## tetragonal AgCuIn₂Se₄ in I4̄, No. 82
PET-OMAD-S (machine-learned potential) results
bulk modulus B: 56 GPa

## CoCu4 in C2/m
EAM (force field) results
bulk modulus B: 132 GPa

## rhombohedral B₂MgO₆Ti in R3̄, No. 148
PBEsol results
bulk modulus B: 153 GPa

## L12 AuPd₃
PBE results
bulk modulus B: 161 GPa